With rev-vdW-DF2, we obtain for the formation of Ta(CH3OH)(CH3O)2(NH2)* from Ta(CH3O)3(NH3)* on the N-terminated (10-11) facet of ε-phase TaN (remark: the barrier may be too low, as DFT didn't follow the whole path) a transition-state N–H bond length for the bond being broken of 1.48 angstrom, an O-H separation at the saddle point for the nascent bond of 1.10 angstrom, a modulus of the imaginary harmonic frequency of the transition structure on a rigid slab of 398 cm^-1, a net charge on the adsorbate at the saddle point (Bader partitioning) of -0.13 e and a ZPE correction to Ea,fwd of -0.13 eV.